the (32-52) twin boundary in WC-type MoP by r2SCAN => shortest Mo-Mo distance 2.72 Å, shortest Mo-P distance 2.30 Å, shortest P-P distance 2.68 Å
Mo (space group Im-3m, No. 229), compressive loading in the [110] direction, uniaxial stress state by r2SCAN => shortest Mo-Mo distance (among the unstrained crystal's neighbours, at the highest stress) 2.57 Å, longest Mo-Mo distance (among the unstrained crystal's neighbours, at the highest stress) 3.33 Å